First-principles data

1. beta-Si3N4 (space group P63/m), interstitial Mg, charge +2: DFT-HSE06 (remark: rough, as an atom is too loosely held to be harmonic) on-site force constant of Mg (softest direction) 1.9 eV/Å², on-site force constant of Mg (intermediate direction) 6.9 eV/Å², on-site force constant of Mg (stiffest direction) 6.9 eV/Å²
2. α-BeO, Mg dopant on a Be site (Mg$_{\mathrm{Be}}$), zero net charge: DFT-r2SCAN on-site force constant of Mg (softest direction) 19.7 eV/Å², on-site force constant of Mg (intermediate direction) 23.6 eV/Å², on-site force constant of Mg (stiffest direction) 23.6 eV/Å²
3. zinc-blende GaSb, Mg dopant on a Ga site (Mg$_{\mathrm{Ga}}$), defect charge of -1: DFT-PBEsol (remark: the host's gap nearly or wholly closes in this functional) on-site force constant of Mg (in any direction) 6.0 eV/Å²
4. cubic diamond (C), Mg interstitial defect (Mg$_{\mathrm{i}}$), zero net charge: DFT-HSE06 (remark: from a small supercell, whose images affect the defect strongly) on-site force constant of Mg (softest direction) 33.6 eV/Å², on-site force constant of Mg (intermediate direction) 42.7 eV/Å², on-site force constant of Mg (stiffest direction) 84.0 eV/Å²
5. wurtzite AlN, Mg interstitial defect (Mg$_{\mathrm{i}}$), defect charge of +2: DFT-r2SCAN on-site force constant of Mg (softest direction) 16.5 eV/Å², on-site force constant of Mg (intermediate direction) 22.8 eV/Å², on-site force constant of Mg (stiffest direction) 22.8 eV/Å²
6. zinc-blende BP (space group F-43m), Mg on B's site, charge -1: DFT-HSE06 on-site force constant of Mg (in any direction) 15.9 eV/Å²